{"compound": "rutile titanium(IV) oxide", "system": "chromium on the titanium site, charge 0, spin 1, about C2 symmetry, nucleus: Ti with 6 O at 1.92 to 2.05 Å, 3.52 Å from the atom with the most spin, mean of 4 alike", "method": "r2SCAN on HSE06 geometries", "remark": "hardly checked against measurements for such a metal; in a test radical the isotropic part was over 25% off the all-electron value", "isotropic hyperfine parameter a for ⁴⁷Ti [MHz]": -0.94, "⁴⁷Ti anisotropic hyperfine coupling b (A∥ = a + 2b) [MHz]": -0.19}